[r²SCAN] α-Bi2O3 (P21/c): ratio of bulk to shear moduli (K/G) = 1.79, longitudinal sound velocity = 3.20 km s⁻¹, transverse sound velocity = 1.81 km s⁻¹, vm = 2.01 km s⁻¹, θD = 235 K, minimum lattice thermal conductivity = 0.58 W m⁻¹ K⁻¹ [lab value: Debye temperature 316 K (α)]
[r²SCAN] TiIr2Zn intermetallic (No. 225) (remark: metallic, and in good metals electrons carry most of the heat): ratio of bulk to shear moduli (K/G) = 2.10, longitudinal sound velocity = 5.27 km s⁻¹, transverse sound velocity = 2.84 km s⁻¹, vm = 3.17 km s⁻¹, θD = 391 K, minimum lattice thermal conductivity = 1.0 W m⁻¹ K⁻¹
[r²SCAN] platinum titanium oxide PtTiO4 (No. 109): ratio of bulk to shear moduli (K/G) = 2.81, longitudinal sound velocity = 6.77 km s⁻¹, transverse sound velocity = 3.33 km s⁻¹, vm = 3.74 km s⁻¹, θD = 505 K, minimum lattice thermal conductivity = 1.5 W m⁻¹ K⁻¹
[r²SCAN] Mg4Ag3Au (R-3m) (remark: metallic, and in good metals electrons carry most of the heat): ratio of bulk to shear moduli (K/G) = 2.29, longitudinal sound velocity = 4.09 km s⁻¹, transverse sound velocity = 2.15 km s⁻¹, vm = 2.40 km s⁻¹, θD = 274 K, minimum lattice thermal conductivity = 0.68 W m⁻¹ K⁻¹
[r²SCAN] ScPt2Ga7 intermetallic (No. 139) (remark: metallic, and in good metals electrons carry most of the heat): ratio of bulk to shear moduli (K/G) = 2.42, longitudinal sound velocity = 4.37 km s⁻¹, transverse sound velocity = 2.26 km s⁻¹, vm = 2.53 km s⁻¹, θD = 291 K, minimum lattice thermal conductivity = 0.74 W m⁻¹ K⁻¹
[r²SCAN] Pd6Sb2P (No. 189) (remark: metallic, and in good metals electrons carry most of the heat): ratio of bulk to shear moduli (K/G) = 10.1, longitudinal sound velocity = 3.92 km s⁻¹, transverse sound velocity = 1.16 km s⁻¹, vm = 1.32 km s⁻¹, θD = 154 K, minimum lattice thermal conductivity = 0.53 W m⁻¹ K⁻¹
[r²SCAN] K2NaCuF6 elpasolite: ratio of bulk to shear moduli (K/G) = 1.70, longitudinal sound velocity = 5.26 km s⁻¹, transverse sound velocity = 3.02 km s⁻¹, vm = 3.35 km s⁻¹, θD = 417 K, minimum lattice thermal conductivity = 1.1 W m⁻¹ K⁻¹
[r²SCAN] CeOsSi3 (I4mm) (remark: metallic, and in good metals electrons carry most of the heat): ratio of bulk to shear moduli (K/G) = 1.72, longitudinal sound velocity = 5.30 km s⁻¹, transverse sound velocity = 3.03 km s⁻¹, vm = 3.37 km s⁻¹, θD = 385 K, minimum lattice thermal conductivity = 0.93 W m⁻¹ K⁻¹
[r2SCAN+rVV10] strontium calcium antimonide SrCa3Sb3 (No. 198) (remark: metallic, and in good metals electrons carry most of the heat): ratio of bulk to shear moduli (K/G) = 2.08, longitudinal sound velocity = 3.92 km s⁻¹, transverse sound velocity = 2.12 km s⁻¹, vm = 2.37 km s⁻¹, θD = 224 K, minimum lattice thermal conductivity = 0.46 W m⁻¹ K⁻¹
[r²SCAN] Zr12ZnAl3 intermetallic (No. 123) (remark: metallic, and in good metals electrons carry most of the heat): ratio of bulk to shear moduli (K/G) = 1.81, longitudinal sound velocity = 5.32 km s⁻¹, transverse sound velocity = 3.00 km s⁻¹, vm = 3.33 km s⁻¹, θD = 361 K, minimum lattice thermal conductivity = 0.83 W m⁻¹ K⁻¹
[r²SCAN] Zr3Ru2Rh (P4/mmm) (remark: metallic, and in good metals electrons carry most of the heat): ratio of bulk to shear moduli (K/G) = 2.75, longitudinal sound velocity = 5.49 km s⁻¹, transverse sound velocity = 2.72 km s⁻¹, vm = 3.05 km s⁻¹, θD = 350 K, minimum lattice thermal conductivity = 0.90 W m⁻¹ K⁻¹
[r²SCAN] Y2Cu3Si (Pmm2) (remark: metallic, and in good metals electrons carry most of the heat): ratio of bulk to shear moduli (K/G) = 2.51, longitudinal sound velocity = 4.83 km s⁻¹, transverse sound velocity = 2.46 km s⁻¹, vm = 2.76 km s⁻¹, θD = 311 K, minimum lattice thermal conductivity = 0.78 W m⁻¹ K⁻¹
[r²SCAN] Pd2NbIn (P4/mmm) (remark: metallic, and in good metals electrons carry most of the heat): ratio of bulk to shear moduli (K/G) = 2.88, longitudinal sound velocity = 4.81 km s⁻¹, transverse sound velocity = 2.34 km s⁻¹, vm = 2.63 km s⁻¹, θD = 306 K, minimum lattice thermal conductivity = 0.81 W m⁻¹ K⁻¹
[r²SCAN] tantalum iridium indium antimonide Ta2Ir2InSb (No. 122): ratio of bulk to shear moduli (K/G) = 2.44, longitudinal sound velocity = 4.68 km s⁻¹, transverse sound velocity = 2.41 km s⁻¹, vm = 2.70 km s⁻¹, θD = 297 K, minimum lattice thermal conductivity = 0.72 W m⁻¹ K⁻¹
[r²SCAN] CaLa2Pt9 (R-3m) (remark: metallic, and in good metals electrons carry most of the heat): ratio of bulk to shear moduli (K/G) = 3.19, longitudinal sound velocity = 3.96 km s⁻¹, transverse sound velocity = 1.86 km s⁻¹, vm = 2.10 km s⁻¹, θD = 233 K, minimum lattice thermal conductivity = 0.60 W m⁻¹ K⁻¹
[r²SCAN] RuRh4Ga5 intermetallic (No. 123) (remark: metallic, and in good metals electrons carry most of the heat): ratio of bulk to shear moduli (K/G) = 2.37, longitudinal sound velocity = 5.61 km s⁻¹, transverse sound velocity = 2.92 km s⁻¹, vm = 3.26 km s⁻¹, θD = 408 K, minimum lattice thermal conductivity = 1.1 W m⁻¹ K⁻¹